First-principles data

bare C54-TiSi2(001), Se atom (in HSe; bonded to H, and to Si and Ti of the surface) of reacted H2Se (split into HSe (on Si and Ti) and H (on Si and Ti)), coverage 0.64 per nm² by r2SCAN+rVV10 (remark: the thin slab distorts; the surface is metastable, as it has a lower form; other products may be lower) -> selenium–hydrogen bond length 1.48 angstrom, selenium–silicon bond distance to the surface 2.52 angstrom, selenium–titanium bond distance to the surface 2.69 angstrom, vertical offset Δz from the highest non-H atom of the pre-adsorption surface 2.2 angstrom